formula  symmetry  case  method  QS(Ir) [mm/s]  electric field gradient (EFG) Vzz at iridium nuclei [×10²¹ V/m²]  ηQ(Ir)
TaCoIrPt  Pmmm  193Ir Mössbauer spectrum  DFT-r2SCAN  0.78  4.93  0.44